compound  system  functional  remark  energy of mixing from SnPtS4 and SnZrS4 as such sheets [meV/atom]
tin zirconium platinum sulfide Sn2ZrPtS8  ultrathin sheet  RPBE  doubtful: it includes the strain energy of another functional's geometry  30.34